DFT results

At the r²SCAN+rVV10 level, Ag2SiTe4Zn (I-42m, #121) shows a percent change in lattice parameter a per 1% change in volume of 0.37 and a percent change in lattice parameter c per 1% change in volume of 0.26.

At the DFT (r2SCAN) level, Al4TiO8 (C2/m) shows a percent change in lattice parameter a per 1% change in volume of 0.52, a per cent change in b-axis length for a unit-cell volume change of 1 per cent of 0.20 and a percent change in lattice parameter c per 1% change in volume of 0.23.

At the r²SCAN+U+rVV10 level, VMoO5 (P4/n) shows a percent change in lattice parameter a per 1% change in volume of 0.12 and a percent change in lattice parameter c per 1% change in volume of 0.76.

According to DFT (r2SCAN), Mg2O7Ta2 (P-1, #2) has a percent change in lattice parameter a per 1% change in volume of 0.41, a per cent change in b-axis length for a unit-cell volume change of 1 per cent of 0.35 and a percent change in lattice parameter c per 1% change in volume of 0.30.

At the DFT (r2SCAN) level, PPd5Zn (P4/mmm, #123) shows a percent change in lattice parameter a per 1% change in volume of 0.31 and a percent change in lattice parameter c per 1% change in volume of 0.37.

At the DFT (r2SCAN) level, BaIrO4 (P-1) shows a percent change in lattice parameter a per 1% change in volume of 0.36, a per cent change in b-axis length for a unit-cell volume change of 1 per cent of 0.15 and a percent change in lattice parameter c per 1% change in volume of 0.45.

At the DFT (r2SCAN) level, Li2O3Pt (C2/m, #12) shows a percent change in lattice parameter a per 1% change in volume of 0.26, a per cent change in b-axis length for a unit-cell volume change of 1 per cent of 0.26 and a percent change in lattice parameter c per 1% change in volume of 0.46.

At the DFT (r2SCAN) level, FeCo2Sn3 (Pmma) shows a percent change in lattice parameter a per 1% change in volume of 0.32, a per cent change in b-axis length for a unit-cell volume change of 1 per cent of 0.39 and a percent change in lattice parameter c per 1% change in volume of 0.29.

According to r²SCAN+rVV10, P4Sr3 (Fdd2, #43) has a percent change in lattice parameter a per 1% change in volume of 0.35, a per cent change in b-axis length for a unit-cell volume change of 1 per cent of 0.34 and a percent change in lattice parameter c per 1% change in volume of 0.31.

At the r²SCAN+rVV10 level, ordered Mg0.4Cd0.6Se (I-4m2, #119) shows a percent change in lattice parameter a per 1% change in volume of 0.32 and a percent change in lattice parameter c per 1% change in volume of 0.36.

According to r²SCAN+rVV10, Bi2Ca (Cmcm, #63) has a percent change in lattice parameter a per 1% change in volume of 0.31, a per cent change in b-axis length for a unit-cell volume change of 1 per cent of 0.50 and a percent change in lattice parameter c per 1% change in volume of 0.19.

At the DFT (r2SCAN) level, stannite-type CuGaSe4Zn2 shows a percent change in lattice parameter a per 1% change in volume of 0.34 and a percent change in lattice parameter c per 1% change in volume of 0.32.

According to DFT (r2SCAN), Ba3Bi2O9Te (P-3c1, #165) has a percent change in lattice parameter a per 1% change in volume of 0.24 and a percent change in lattice parameter c per 1% change in volume of 0.51.

At the DFT (r2SCAN) level, CdCu2S3SiTe (Cm, #8) shows a percent change in lattice parameter a per 1% change in volume of 0.30, a per cent change in b-axis length for a unit-cell volume change of 1 per cent of 0.31 and a percent change in lattice parameter c per 1% change in volume of 0.37.

At the DFT (r2SCAN) level, Ge2MgSm2 (P4/mbm, #127) shows a percent change in lattice parameter a per 1% change in volume of 0.37 and a percent change in lattice parameter c per 1% change in volume of 0.26.

At the DFT (r2SCAN) level, tetragonal Si3V5 shows a percent change in lattice parameter a per 1% change in volume of 0.31 and a percent change in lattice parameter c per 1% change in volume of 0.37.

At the DFT (r2SCAN) level, hexagonal diamond Si (P6_3/mmc, #194) shows a percent change in lattice parameter a per 1% change in volume of 0.34 and a percent change in lattice parameter c per 1% change in volume of 0.32.

At the r²SCAN+U level, La2NiO6Ti (P2_1/c, #14) shows a percent change in lattice parameter a per 1% change in volume of 0.24, a per cent change in b-axis length for a unit-cell volume change of 1 per cent of 0.44 and a percent change in lattice parameter c per 1% change in volume of 0.29.

At the DFT (r2SCAN) level, RhSiTi (Pnma, #62) shows a percent change in lattice parameter a per 1% change in volume of 0.40, a per cent change in b-axis length for a unit-cell volume change of 1 per cent of 0.33 and a percent change in lattice parameter c per 1% change in volume of 0.27.

According to r²SCAN+rVV10, AgAs2In3S2 (P-4m2, #115) has a percent change in lattice parameter a per 1% change in volume of 0.29 and a percent change in lattice parameter c per 1% change in volume of 0.41.

At the DFT (r2SCAN) level, jadeite (AlNaO6Si2) (C2/c, #15) shows a percent change in lattice parameter a per 1% change in volume of 0.40, a per cent change in b-axis length for a unit-cell volume change of 1 per cent of 0.33 and a percent change in lattice parameter c per 1% change in volume of 0.35.

At the DFT (r2SCAN) level, Pd4S (P-42_1c, #114) shows a percent change in lattice parameter a per 1% change in volume of 0.30 and a percent change in lattice parameter c per 1% change in volume of 0.39.

According to DFT (r2SCAN), B2Ir2Tb (Fddd, #70) has a percent change in lattice parameter a per 1% change in volume of 0.53, a per cent change in b-axis length for a unit-cell volume change of 1 per cent of 0.25 and a percent change in lattice parameter c per 1% change in volume of 0.21.

According to DFT (r2SCAN), ScZn2 (P6_3/mmc, #194) has a percent change in lattice parameter a per 1% change in volume of 0.33 and a percent change in lattice parameter c per 1% change in volume of 0.35.